Computed values

Mg2GeO4 in Fd-3m, neutral Mg vacancy by DFT-r2SCAN -> change of the net moment by a vacancy 2 μB
Cu17Sn2 in R-3m, (10-11) surface by DFT-r2SCAN -> work function 4.39 eV
Dy5Zn3 in I4/mcm, (101) surface by DFT-r2SCAN -> surface energy 1.24 J/m2
Lu2RuSn2 in Pbam by DFT-r2SCAN -> formation energy -0.59 eV/atom
Hf3ZrO8 in I-42m by r²SCAN+rVV10 -> volume 11.0 Å³/atom
Ca3Bi2Te6 in R-3m by r²SCAN+rVV10 -> density 5.86 g/cm³, energy above competing phases 15 meV/atom, cohesive energy 3.57 eV/atom
Mg24Ni7MnO32 in Pm-3m by r²SCAN+U -> volume 9.3 Å³/atom
LiFeTiO4 in Imma by r²SCANh -> largest atomic moment 3.98 μB, magnetisation 0.00 T, lead of parallel spins over the best other order -15 meV per magnetic atom [measured: LiFeTiO4 (spinel, Fd-3m): saturation moment per atom 0.02 μB (quenched from 1000 °C)]